Formula  Case  Theory  Result
second intermediate in the aqueous cleavage of the Si-H bond of SiH(CH3)2-H (a cluster model of hydrogen-rich SiC or SiCO) by F⁻  3 further explicit waters, etchant at 1 mol/L, associative path; at this point: with the bond broken and a new group on the center  B3LYP-D4/C-PCM  r(Si–H_leaving) 4.243 Å; new Si–F bond length 1.654 Å; angle between the newly formed bond and the leaving-group bond 74 deg
gas-phase ligand exchange SiH2I2 + SiH2I2 → SiHI3 + SiH3I  -  ωB97X-D3(BJ)  Si-H distance (new bond, second product) 1.48 Å; Mayer's bond order for the new silicon-hydrogen bond in the second-listed product 0.95; q_Hirshfeld(Si) in product 2 0.28 e